Computed values

When adsorbed Mo(PF3)5 on Mo(110) with preadsorbed O at 6.8 atoms/nm² (supercell area of 1.75 nm²) is calculated with rev-vdW-DF2 (remark: a bond is so stretched that an adsorbate may be little more than its pieces), the shortest adsorbate-surface Mo-Mo bond length is 2.74 Å, the d(F_ads–Mo_surf), shortest is 2.27 Å, the d(P_ads–Mo_surf), shortest is 2.31 Å, the longest intra-adsorbate F-P bond length is 1.73 Å, the longest intra-adsorbate Mo-P bond length is 2.98 Å and the intra-adsorbate Mo–F bond length is 2.46 Å.